First-principles data

| Crystal | Space group | System | Theory | Remark | Result |
|---|---|---|---|---|---|
| B atom in an interstitial site at the Σ5 (310) symmetric tilt grain boundary with tilt axis [001] in fluorite CoSi2 | - | areal solute density 1/0.89 nm⁻² | DFT (PBEsol) | not checked against measurements | segregation energy at the most stable site, relative to an interstitial site in bulk CoSi2 (negative = favourable) -2.42 eV |
| hexagonal TaN | P-6m2 | free-standing 0.73 nm diameter [10-10] nanowire, wire stoichiometry Ta10N10, 20 atoms in the 1D unit cell | RPBE on rescaled r2SCAN geometries | - | broadened density of states at the Fermi level (E_F in the band gap) 0.136 states/(eV atom) |